{"compound": "Ba6Hf3TaMoTcO18", "space_group": "Pm", "method": "DFT-r2SCAN", "bulk modulus [GPa]": 171}
{"compound": "LaScC2", "space_group": "Pbam", "method": "r²SCAN+rVV10", "density [g/cm³]": 5.20, "energy above competing phases [meV/atom]": 144, "cohesive energy [eV/atom]": 6.29, "states at Fermi level [per eV per atom]": 0.36}
{"compound": "Pd11Ni2Sr5", "space_group": "R-3m, #166", "method": "DFT-r2SCAN", "density [g/cm³]": 8.31, "energy above competing phases [meV/atom]": 39, "cohesive energy [eV/atom]": 4.04, "states at Fermi level [per eV per atom]": 0.43}
{"compound": "CoRu2O4", "space_group": "Fd-3m", "method": "r²SCAN+U", "formation energy [eV per atom]": -1.08}
{"compound": "Fe2MnO4", "space_group": "R-3, #148", "system": "(11-20) facet", "method": "r²SCAN+U", "surface energy [J/m²]": 1.03}
{"compound": "C14H6N6Se", "space_group": "P2_1, #4", "method": "r²SCAN+D4", "formation energy [eV per atom]": 0.16}
{"compound": "IrFe7O12", "space_group": "R3, #146", "method": "r²SCAN+U", "density [g/cm³]": 6.27, "energy above competing phases [meV/atom]": 43}
{"compound": "CuPtTa", "space_group": "Pnma, #62", "system": "(110) facet", "method": "DFT-r2SCAN", "surface energy [J/m²]": 2.14}
{"compound": "KFeB3As", "space_group": "I4/mmm", "system": "double counting: fixed, bands: r2scan, kelvin: 600", "method": "r²SCAN+DMFT at 600 K with a fixed double counting", "magnetic ions' share of the states at the poorer edge of the gap by DMFT, taken as 0 if there is no gap or a wide band sets it [%]": 0.00}
{"compound": "ReTi5Ba2O14", "space_group": "R-3m, #166", "method": "r²SCAN+U", "density [g/cm³]": 5.96, "energy above competing phases [meV/atom]": 75}
{"compound": "MgLiKTe2", "space_group": "I-4m2, #119", "method": "G0W0 with the Bethe-Salpeter equation (from r²SCAN)", "remark": "estimated for the indirect exciton, with the direct one at 3.83 eV", "calculated optical gap by G0W0 and the Bethe-Salpeter equation [eV]": 3.67}
{"compound": "BiMoNb5Sb", "space_group": "Pmm2, #25", "system": "(100) facet", "method": "DFT-r2SCAN", "surface energy [J/m²]": 1.99}
{"compound": "Nb4Ge3", "space_group": "I-43d, #220", "method": "DFT-r2SCAN", "formation energy [eV per atom]": -0.41}
{"compound": "AlLaO3", "space_group": "P-1, #2", "method": "r²SCANh", "formation energy [eV per atom]": -3.45, "expt.": "AlLaO3 (perovskite, R-3c): formation enthalpy = -1801.6 kJ/mol (298 K)"}
{"compound": "RhMnLaO4", "space_group": "Pnma, #62", "method": "r²SCAN+U", "largest atomic moment [μB]": 4.17, "magnetisation [T]": 0.00, "lead of parallel spins over the best other order [meV per magnetic atom]": -7}
{"compound": "IrTh2S", "space_group": "Cmcm, #63", "method": "DFT-r2SCAN", "formation energy [eV per atom]": -1.53}